First-principles data

With WC, we obtain for MgZrIrCu (space group F4̄3m) (remark: without LO-TO splitting) a maximum zone-center phonon frequency (no LO-TO splitting) of 288 cm^-1.

Calculations on Pb₃Ge₅ (space group Amm2) (biaxial ε_∥ = +2.25%, (010) plane) with PET-OMat-S (machine-learned potential) (remark: doubtful: it relaxed to a cell whose proportions differ from the given one's by over 8%; without LO-TO splitting) yield a maximum zone-center phonon frequency (no LO-TO splitting) of 245 cm^-1.

Calculations on ordered In₀.₂Ga₀.₈N (space group R3m) with PET-OMat-S (machine-learned potential) (remark: without LO-TO splitting) yield a maximum zone-center phonon frequency (no LO-TO splitting) of 689 cm^-1.

Calculations on BiGaO₃ (space group Cm) (pressurized to 9 GPa) with r2SCAN+D3(BJ)-ATM (remark: without LO-TO splitting) yield a maximum zone-center phonon frequency (no LO-TO splitting) of 697 cm^-1.

Calculations on Pd2PtCu (space group P4/mmm) with SevenNet-0 (machine-learned potential) (remark: without LO-TO splitting) yield a maximum zone-center phonon frequency (no LO-TO splitting) of 183 cm^-1.

With PBEsol, we obtain for ScAgSeTe (space group R3̄m) (pressurized to 1 GPa) (remark: without LO-TO splitting) a maximum zone-center phonon frequency (no LO-TO splitting) of 228 cm^-1.

Calculations on LiZn₂AlO₄ (space group I4̄2m) with PBEsol (remark: without LO-TO splitting) yield a maximum zone-center phonon frequency (no LO-TO splitting) of 693 cm^-1.

With HSE06+D3, we obtain for TeS₂ (space group C2) (under +4.5% shear between [001] and [010]) (remark: without LO-TO splitting) a maximum zone-center phonon frequency (no LO-TO splitting) of 462 cm^-1.